{"compound": "(100)-oriented SrCa2Pd2 surface", "space_group": "P4/mbm, tetragonal", "system": "d_slab = 7.9 Å", "method": "r2SCAN", "workfunction [eV]": 2.43}